Computed values

r2SCAN with a full core hole gives an O atom (neighbours Ga at 1.82 Å (which has 4 O), Ga at 1.86 Å (4 O), In at 2.23 Å (6 O)) in amorphous InGaZnO4 (cooled at 3 K/ps) (defect-free, quenched sample 4, 1 eV broadening, energy scale calibrated to ZnO's measured peak) (remark: such values missed their lab check; a learned potential made the glass) an O K-edge XANES onset energy at σ = 0.25 Mb of 532.23 eV, an intensity-weighted mean energy of the O K-edge absorption (528–548 eV) of 538.71 eV, a location of the 1st of 4 maxima in the O K-edge absorption cross-section of 535.2 eV, an O K-edge NEXAFS peak energy (2nd peak out of 4) of 537.3 eV, an O K-edge XANES peak position (peak 3 of 4) of 538.4 eV and an O K-edge XAS peak position (4th of 4 peaks) of 545.4 eV.